{"formula": "MgPtPd2", "sg": "P4/mmm, #123", "xc": "PET-OMat-S (machine-learned potential)", "elastic constant C44 [GPa]": 77.56, "Poisson's ratio (Hill average)": 0.365, "longitudinal speed of sound in a polycrystal [km/s]": 4.157, "transverse speed of sound in a polycrystal [km/s]": 1.915, "elastic Debye temperature [K]": 257.2}
{"formula": "Hf2CAs", "sg": "R3m", "xc": "DFT-PBEsol", "resistivity times mean free path, ρλ (mean over directions) [10⁻¹⁶ Ω m²]": 10.87, "resistivity times mean free path, ρλ (in the basal plane) [10⁻¹⁶ Ω m²]": 10.42, "Poisson's ratio (Hill average)": 0.315, "longitudinal speed of sound in a polycrystal [km/s]": 4.828, "transverse speed of sound in a polycrystal [km/s]": 2.507, "elastic Debye temperature [K]": 335.4}
{"formula": "CoGaGe", "sg": "F-43m, #216", "xc": "PET-OMat-S (machine-learned potential)", "bulk modulus [GPa]": 113}
{"formula": "KRbSe", "sg": "F-43m, #216", "xc": "rSCAN", "formation energy [eV/atom]": -1.23}